calcite-type MnCO₃, uniaxial strain ε = +0.5% along [11-20] / DFT-PBEsol / mean transverse strain: -0.181 %
InV₂C (No. 194), uniaxial strain ε = +1.5% along [1-100] / DFT-PBEsol / mean transverse strain: -0.343 %
MnCd₃As₂I₂ (No. 156), uniaxial strain ε = +1% along [1-100] / DFT-PBEsol / mean transverse strain: -0.364 %
Ba2RuNbO6 (P4/mmm), +1% uniaxial strain along [110] / DFT-r2SCAN / mean transverse strain: -0.263 %
Zn₃Cd₂Mg₃O₈ (No. 156), uniaxial strain ε = +1.5% along [1-100] / DFT-PBE / mean transverse strain: -0.504 %
HfZrGeN (No. 160), uniaxial strain ε = +3% along [0001] / DFT-PBEsol / mean transverse strain: -1.100 %
HfWO4 (P21), +3.6% uniaxial strain along [100] / DFT-r2SCAN / mean transverse strain: -1.010 %
Ga₂YLaO₆ (No. 155), uniaxial strain ε = -1% along [0001] / DFT-PBEsol / mean transverse strain: 0.228 %
ordered Hf₀.₅Ti₀.₅N (No. 123), uniaxial strain ε = +1.6% along [110] / DFT-PBEsol / mean transverse strain: -0.222 %
NbTaN (No. 156), uniaxial strain ε = +0.5% along [0001] / DFT-PBEsol / mean transverse strain: -0.165 %
VMnC₂ (No. 187), uniaxial strain ε = -3% along [0001] / DFT-PBEsol / mean transverse strain: 0.876 %
ferroelectric TaLiO₃ (No. 161), uniaxial strain ε = -0.75% along [11-20] / DFT-PBE / mean transverse strain: 0.153 %
CuPt-ordered Ga₀.₅Al₀.₅As, uniaxial strain ε = +1.5% along [0001] / DFT-PBEsol / mean transverse strain: -0.298 %
NiO (No. 166), uniaxial strain ε = -1% along [11-20] / DFT-PBEsol / mean transverse strain: 0.377 %
corundum V₂O₃, uniaxial strain ε = -2.4% along [0001] / DFT-PBEsol / mean transverse strain: 0.984 %
Ti₂HfSr₃O₉ (No. 123), uniaxial strain ε = -2.4% along [001] / DFT-r2SCAN / mean transverse strain: 0.523 %